DFT results

Formula; Symmetry; Theory; Bulk modulus [GPa]
Pb3GeSn2; P3m1; PET-OMat-S (machine-learned potential); 31
Nb3 W5; Im-3m, No. 229; PBEsol; 268
HfTi3AuZn; Cm; PET-OMat-S (machine-learned potential); 116
Co2 Cu1; I4/mmm, No. 139; EAM (force field); 154